Mn5Al (P2/m) by r2SCAN → total magnetic moment per atom 0.00 μB per atom